Calculated properties

- TaN (P-6m2), Br trapped at a vacancy of Ta: r2SCAN (remark: not checked against measurements; the small cell strains the interstitial, raising its energy) log10 of the vacancy concentration per host atom required to trap 50% of the Br at 100 °C -98.9, log10 of the vacancy concentration per host atom required to trap 50% of the Br at 400 °C -55.0, log10 of the vacancy concentration per host atom required to trap 50% of the Br at 800 °C -34.7